Stillinger-Weber (force field) run on HgZn5S5Se (space group P3m1) finished: bulk modulus = 82 GPa
SevenNet-l3i5 (machine-learned potential) run on Ti3FeIrGa3 (space group P-6) finished: bulk modulus = 121 GPa
DFT (PBEsol) run on Mg2PbSeS2 (space group C2/m) finished: bulk modulus = 66 GPa
DFT (PBEsol) run on ScYAl2N4 (space group P2/m) finished: bulk modulus = 214 GPa
DFT (PBEsol) run on Na4SiCN4 (space group C2/m) finished: bulk modulus = 41 GPa
PET-OMat-S (machine-learned potential) run on Mg2CdSc6Ga3 (space group Cmmm) finished: bulk modulus = 62 GPa
PET-OMAD-S (machine-learned potential) run on CsKNaAu3Bi2 (space group R3m) finished: bulk modulus = 19 GPa
DFT (LDA) run on ordered MoS0.5Se0.5Te (space group R3m) finished: bulk modulus = 55 GPa
SevenNet-l3i5 (machine-learned potential) run on Lu2Y2GaN5 (space group R-3m) finished: bulk modulus = 182 GPa
DFT (PBEsol) run on Rh3Ni (space group P-6m2) (remark: not the ground state; doubtful) finished: bulk modulus = 275 GPa
Stillinger-Weber (force field) run on CdHg2Te3 (space group Cmc21) finished: bulk modulus = 42 GPa
DFT (PBEsol) run on TaIrRhIn (space group I-4m2) finished: bulk modulus = 242 GPa